Calculated properties

## tetragonal Ca3Mg2Al [#123]
PET-MAD-S 1.6 (machine-learned potential) results
remark: without LO-TO splitting
maximum zone-center phonon frequency (no LO-TO splitting): 214 cm^-1